Simulation summary

crystal	space group	theory	remark	ΔH_mix relative to GaP (F-43m) and BP (F-43m) [meV per atom]
GaBP2	P-4m2	LDA	doubtful: it includes the strain energy of another functional's geometry	218.9